Computed values

- WVS4 in P-6m2: PBE magnetization M 0.1 μB/atom
- W$_2$Re$_2$SSe$_7$ in Pm: rVV10 calculated energy gap 0.0 eV
- Mn$_2$AuIn in P4/mmm: PBE density of states N(E) averaged over approximately E$_F$ ± 0.4 eV 0.589 states/eV per atom, largest local spin magnetic moment μ$_{spin}$ 3.665 Bohr magnetons
- Ag$_2$GaVTe$_4$ in I$\bar{4}$: LDA average volume per atom 29 Å³ per atom